r²SCAN run on Ba₃AgAu₃In₂ (Cm, monoclinic) finished: calculated Eg = 0.00 eV
HSE06+D3(BJ) run on HfZrSSe₃ (P2/m, monoclinic), neutral selenium vacancy (site 3 of 3), 24-atom host supercell (remark: doubtful: the moment doesn't fit the electron count, so bands are partly filled on this k-mesh) finished: calculated E_LUMO − E_HOMO = 0.000 eV, M_tot per cell = 1.5 μB, maximum local spin moment = 0.245 μB
GGA-PBEsol run on La₃PtSi₃ (P1̄, triclinic), neutral interstitial platinum, supercell size: 28 atoms, reference: pure elements finished: E_f = 0.31 eV
r²SCAN run on UCuC2 (P4/nmm), (100) surface, 5.2 Å film finished: magnetic moment per atom = 0.56 Bohr magnetons per atom